Computed values

According to DD-RSH-CAM, Ir on the Mg site in rutile MgF2 (P42/mnm) has a minimum Ir–F interatomic distance in charge state 0 of 2.04 angstrom, an iridium displacement from the lattice site in the 0 charge state of 0.01 angstrom, a minimum Ir–F interatomic distance in charge state -1 of 2.22 angstrom, an iridium displacement from the lattice site in the -1 charge state of 0.00 angstrom, a minimum Ir–F interatomic distance in charge state -2 of 1.97 angstrom and an iridium displacement from the lattice site in the -2 charge state of 1.04 angstrom.